We ran r2SCAN meta-GGA on monoclinic Pt4SiHf3 (Pm, no. 6) and found that its mean bond length between the Hf site and its 8 nearest neighbours is 2.859 angstrom.